First-principles data

Q: What does PET-MAD-S 1.6 (machine-learned potential) give for AgVTi$_2$ in P4$_2$/mmc?
A: The atomic volume is 15.8 Å3/atom.

Task: estimate the LDA result for Sn$_2$Ge$_3$S$_2$Se$_3$ in R3m (at 0.5 GPa).
Answer: atomic volume 21.9 Å3/atom